First-principles data

| Compound | Symmetry | Method | Calculated electronic band gap [eV] |
|---|---|---|---|
| RbCuPdSe₅ | P2₁/m | DD-r²SCANH with spin-orbit coupling | 1.78 |
| Na₂ZrN₂ | P3̄m1 | DFT-HSE06 | 0.00 |
| indium monofluoride | Pbcm | G0W0 with spin-orbit coupling | 1.52 |
| InAlTe₃ | Cc | DFT-r2SCAN | 1.21 |